Computed values

Formula; Space group; Case; Method; Mean atomic volume [Å³ per atom]
ZrPd3Au2; Cmmm; -2% biaxial strain in the (001) plane; OFR2; 16.0
BaCuAlSi2; I-4m2; +1.6% uniaxial strain along [001]; DFT-r2SCAN; 20.0